First-principles data

r2SCAN meta-GGA gives europium molybdenum oxide (Eu2Mo3O12) [#15] an energy of formation of -2.52 eV per atom.

r2SCAN meta-GGA predicts that V6Mo5Co intermetallic [#71] has an energy of formation of -0.11 eV per atom.

r2SCAN meta-GGA gives TiNbV [P4/nmm] an energy of formation of 0.04 eV per atom.

r2SCAN meta-GGA predicts that Mg2Co2P [P4/mbm] has an energy of formation of -0.20 eV per atom.

r2SCAN meta-GGA predicts that K4NpO10S2Cl [#13] has an energy of formation of -2.28 eV per atom.

r2SCAN meta-GGA predicts that LiTl3Zr2S6 [C2/m] has an energy of formation of -1.31 eV per atom.

r²SCAN+U gives thallium indium plutonium iodide (TlIn2PuI6) [#146] an energy of formation of -0.94 eV per atom.

r²SCAN+U+rVV10 gives NiPt2F11 [Ibam] an energy of formation of -1.45 eV per atom.

r2SCAN meta-GGA predicts that RhPtZn6 intermetallic [#25] has an energy of formation of -0.39 eV per atom.

r2SCAN meta-GGA predicts that MgRhZn6 intermetallic [#191] has an energy of formation of -0.18 eV per atom.

r2SCAN meta-GGA predicts that Ag3ZnAl4 intermetallic [#31] has an energy of formation of 0.02 eV per atom.

r²SCAN+rVV10 predicts that strontium tin telluride (SrSn4Te5) [#71] has an energy of formation of -0.61 eV per atom.

r2SCAN meta-GGA gives Ta6Mo5Cr [Immm] an energy of formation of -0.15 eV per atom.

r2SCAN meta-GGA predicts that hafnium nickel antimonide (HfNi5Sb) [#123] has an energy of formation of -0.25 eV per atom.

r2SCAN meta-GGA gives CaPd2Ge2 [I4/mmm] an energy of formation of -0.73 eV per atom.

r²SCAN+rVV10 gives sodium lithium neptunium selenide (Na2LiNp3Se6) [#12] an energy of formation of -1.72 eV per atom.

r²SCAN+rVV10 predicts that HgKPS4 [#11] has an energy of formation of -0.60 eV per atom.

r2SCAN meta-GGA gives W2InLaBa3O12 [#160] an energy of formation of -2.84 eV per atom.

r2SCAN meta-GGA predicts that SnSc4SbO [#63] has an energy of formation of -1.50 eV per atom.

r2SCAN meta-GGA gives titanium palladium oxide (Ti3PdO) [#140] an energy of formation of -1.41 eV per atom.

r2SCAN meta-GGA predicts that HfNiGa4 intermetallic [#63] has an energy of formation of -0.34 eV per atom.

r2SCAN meta-GGA gives Mn2Pd3Sn intermetallic [#12] an energy of formation of -0.51 eV per atom.

r2SCAN meta-GGA predicts that molybdenum nitride (Mo15N16) [#8] has an energy of formation of -0.50 eV per atom.

r2SCAN meta-GGA predicts that lanthanum copper magnesium sulfide (LaCuMgS3) [#11] has an energy of formation of -1.66 eV per atom.